{"compound": "interstitial O in a-InGaZnO₄ cooled at a rate of 270 K ps⁻¹", "system": "at a site where it rests at charge 0 as a peroxide ion, with O bonded to In at 2.18 Å, In at 2.21 Å, and O bonded to In at 2.11 Å", "method": "HSE06 (relaxed in HSE06)", "remark": "a learned potential made the glass; not checked against measurements, and a related check on crystals missed; one site in one model", "effective Hubbard correlation energy U of the defect [eV]": -1.16}
{"compound": "Si vacancy near the SiO₂/4H-SiC(0001) and (000-1) interfaces", "system": "in 4H-SiC at a depth of 1.3 Å from its C-face (0001̄) interface with SiO₂ (no. 2), 4 C in the site's first shell", "method": "TASK", "remark": "one site in one model; the defect moves or rebonds away from this site; the same calculation in HSE06 missed its lab check", "effective Hubbard correlation energy U of the defect at charge +1 [eV]": 1.43, "effective Hubbard correlation energy U of the defect at charge 0 [eV]": -0.12, "effective Hubbard correlation energy U of the defect at charge -1 [eV]": 0.99}
{"compound": "structural model 2 of the Si(110)/SiO₂ interface", "system": "Si dangling bond (backed by three Si, a centre of the Pb family) near the interface, 1.2 Å from interface 1 on the Si side", "method": "DFT-HSE06", "remark": "one site in one model; this method failed its lab check", "effective Hubbard correlation energy U of the defect at charge 0 [eV]": 0.91}
{"compound": "O interstitial defect in amorphous Ga₂O₃", "system": "peroxo species when q = 0, r(O–Ga) = 1.95, 2.10 Å and, for the partner atom, r(O′–Ga) = 1.93, 2.01 Å", "method": "HSE06 (relaxed in HSE06)", "remark": "a learned potential made the glass; not checked against measurements, and a related check on crystals missed; one site in one model", "effective Hubbard correlation energy U of the defect [eV]": 0.01}
{"compound": "O vacancy near the interface of orthorhombic Hf₀.₅Zr₀.₅O₂(100) on amorphous SiO₂", "system": "1.9 Å from interface 1 in a-SiO₂, coordinated by 2 Si", "method": "DFT-r2SCAN", "remark": "one site in one model; the defect moves or rebonds away from this site; a nearby site is lower; a lower state of another sort isn't counted; not converged with the cell's size; the same calculation in HSE06 missed its lab check", "effective Hubbard correlation energy U of the defect at charge +1 [eV]": -2.03}